Computed values

formula; space group; system; method; remark; surface energy [J/m2]
Ga3NP2; Imm2; (010) surface plane, 10.9 Å thick film; LDA; doubtful: it includes the strain energy of another functional's geometry; 1.0